DFT results

r²SCAN+rVV10 gives a freestanding (001)-oriented Hf0.5Zr0.5O2 thin film 6 cation layers thick, cut from the ferroelectric orthorhombic Pca2_1 phase (polar axis c, Hf and Zr in alternate planes, with 1 × (O replaced by NH) on each face per 26 Å² cell, faces named by its polarization as cut) (remark: not checked against measurements; the film left that phase as it relaxed, and what it became depends on the search) a mean bond length ⟨d⟩ between NH and its 2 cation neighbours on the face with positive bound charge of 2.15 Å, an average net Bader charge of 2-fold cation-coordinated NH at the positive polar surface of -1.20 e, an average bond length of 2-fold coordinated O at the positive polar surface of 2.01 Å, an average Bader charge of O_2c on the P+ surface of -1.26 e, an average bond length of 3-fold coordinated O at the positive polar surface of 2.05 Å and an average Bader charge of O_3c on the P+ surface of -1.28 e.
r²SCAN+rVV10 gives a freestanding (111)-oriented HfO2 thin film 5 cation layers thick, cut from the ferroelectric orthorhombic Pca2_1 phase (polar axis ∥ c, 4 O removed and 4 NH put in instead at each surface of a 45 Å² cell) (remark: not checked against measurements) a mean bond distance to the cations for 2-coordinate NH on the negatively polarised face of 2.09 Å, a Bader charge averaged over NH species bonded to 2 cations at the surface with negative bound charge of -1.19 e, a mean bond distance to the cations for 3-coordinate NH on the negatively polarised face of 2.27 Å, a Bader charge averaged over NH species bonded to 3 cations at the surface with negative bound charge of -1.24 e, a mean bond distance to the cations for 2-coordinate NH2 on the negatively polarised face of 2.29 Å and a Bader charge averaged over NH2 species bonded to 2 cations at the surface with negative bound charge of -0.63 e.